Compound & Space group & Case & Functional & Remark & N$_2$ dissociated-state energy with the fragments next to each other (r2SCAN meta-GGA) [eV] \\
\hline
Fe2Ga & Pnma & (210) surface & r²SCAN & on (210), next to Fe and Ga & -0.04 \\